Simulation summary

Calculations on Cu1 Ge1 La3 O7 (#173) with r2SCAN yield a magnetic moment per atom of 0.0 μB per atom. Calculations on Ca3 Hf2 O12 Ta2 (#201) with r2SCAN yield a magnetic moment per atom of 0.0 μB per atom.